Computed values

Q: What does r2SCAN+rVV10 give for the In(101) (I4/mmm)/MoO₂(101) (P4₂/mnm) interface, fit 2?
A: The work of separation W_sep is 1.09 J/m² and the d_min (film–substrate) is 2.43 Å.

Q: What does r2SCAN+rVV10 give for the MoTe₂(001) (P2₁/m)/Nb₂AlC(0001) (P6₃/mmc) interface, fit 2?
A: The work of separation W_sep is 2.12 J/m², the d_min (film–substrate) is 2.74 Å and the V_CPD is -0.0238 eV.

Task: estimate the r2SCAN+rVV10 result for P63/mmc Ta2GaC(0001) on P-3m1 Hf2N2S(0001) (remark: this method failed a lab check: work of separation).
Answer: work of separation W_sep 3.28 J/m²

Task: estimate the r2SCAN+rVV10 result for Fm-3m MgO(100) on P-421m BaSe3(100).
Answer: work of separation W_sep 0.302 J/m², d_min (film–substrate) 2.81 Å and interfacial dipole energy -0.479 eV

Task: estimate the r2SCAN+rVV10 result for the Bi₂Se₃(0001) (R-3m)/KLaS₂(0001) (R-3m) interface.
Answer: work of separation W_sep 0.295 J/m², d_min (film–substrate) 3.45 Å and interfacial dipole energy 2.33 eV

Task: estimate the r2SCAN+rVV10 result for P63mc GaN(11-20) on P42/nmc HfO2(100).
Answer: work of separation W_sep 1.38 J/m², d_min (film–substrate) 1.90 Å and interfacial dipole energy 1.25 eV

Task: estimate the r2SCAN+rVV10 result for the SrNbO₃(010) (Pnma)/Ag(100) (Fm-3m) interface.
Answer: work of separation W_sep 1.35 J/m², d_min (film–substrate) 2.52 Å and V_CPD -2.27 eV

Task: estimate the r2SCAN+rVV10 result for the AlSb(110) (F-43m)/LiO(11-20) (P6₃/mmc) interface.
Answer: work of separation W_sep 1.62 J/m², d_min (film–substrate) 1.71 Å and interfacial dipole energy 1.84 eV

Task: estimate the r2SCAN+rVV10 result for the ZrO₂(001) (P4₂/nmc)/BiVO₄(010) (C2/c) interface.
Answer: work of separation W_sep 2.09 J/m², d_min (film–substrate) 2.30 Å and interfacial dipole energy -0.101 eV

Q: What does r2SCAN+rVV10 give for the LiPb(01-12) (R-3m)/ZnSe(110) (F-43m) interface (remark: this method failed a lab check: work of separation)?
A: The work of separation W_sep is 0.471 J/m².

Q: What does r2SCAN+rVV10 give for the NbN(100) (Fm-3m)/AgGaSe₂(101) (I-42d) interface (remark: this method failed a lab check: work of separation)?
A: The work of separation W_sep is 1.14 J/m².

Q: What does r2SCAN+rVV10 give for the NaTmS₂(0001) (R-3m)/ZnO(0001)A (P6₃mc) interface?
A: The work of separation W_sep is 1.51 J/m², the d_min (film–substrate) is 2.13 Å and the interfacial dipole energy is -2.96 eV.

Task: estimate the r2SCAN+rVV10 result for the BaCu₂O₂(100) (I4₁/amd)/Al₄C₃(0001) (R-3m) interface.
Answer: work of separation W_sep 1.19 J/m², d_min (film–substrate) 1.87 Å and interfacial dipole energy -0.834 eV

Task: estimate the r2SCAN+rVV10 result for Ga(010) on AlF3(01−12) (rhombohedral trifluoride structure) (remark: this method failed a lab check: a work of adhesion's change between two substrates).
Answer: work of separation W_sep 0.430 J/m², min(W_sep, 2γ_metal) 0.433 J/m² and contact angle (CA) 132 deg

Task: estimate the r2SCAN+rVV10 result for the SiS₂(010) (Ibam)/KH(100) (Fm-3m) interface.
Answer: work of separation W_sep 0.155 J/m², d_min (film–substrate) 3.56 Å and interfacial dipole energy 0.177 eV

Q: What does r2SCAN+rVV10 give for the ZrO₂(100) (P4₂/nmc)/In₂O₃(110) (Ia-3) interface?
A: The work of separation W_sep is 2.91 J/m², the d_min (film–substrate) is 2.09 Å and the interfacial dipole energy is -0.286 eV.